| compound | case | theory | remark | ⁶⁷Zn C_Q [MHz] | electric field gradient asymmetry parameter |
|---|---|---|---|---|---|
| amorphous Ga-Zn oxide (Ga:Zn = 2:1) | Zn atom (neighbours O at 1.87, 1.92, 1.94 and 2.46 Å; nearest metal Ga at 2.82 Å; 2.81 Å from the defect) at interstitial H (charge +1; as a hydroxyl; nearest metals Ga at 2.3 Å, Ga at 2.5 Å, Ga at 2.5 Å, Ga at 2.7 Å and Zn at 2.8 Å) | LAK on r2SCAN geometries | such values missed their lab check; a learned potential made the glass; includes a lasting rearrangement of the glass | 43.6 | 0.54 |